Simulation summary

Cu3RbS2 (C2/m) by r2SCAN => min. optical phonon freq. at Γ (imag. as negative) 43.63 cm⁻¹
Al3GaSb2Bi2 (Fmm2) by MACE-MPA-0 (machine-learned potential) => aggregate shear-wave velocity VS 1.976 km s⁻¹, Debye temperature (elastic) 208.6 K
Ta2Mo3 (I4/mmm) by SevenNet-0 (machine-learned potential) (remark: without LO-TO splitting) => maximum zone-center phonon frequency (no LO-TO splitting) 173 cm⁻¹
ZrScRh10 (C2/m) by PBEsol => volume per atom 14.4 Å³/atom
BiCa4Se2I (I4/mmm) by HISS+SOC => calculated band gap 1.58 eV
Hf2AlCuO6 (R3), 8 GPa by r2SCAN => calculated band gap 2.00 eV
Ru6WNbSi4 (I4/mmm), 6 GPa by HSE06 => calculated band gap 0.00 eV
Al5CuY3 (P-62m) by PBEsol => enthalpy of formation -0.51 eV per atom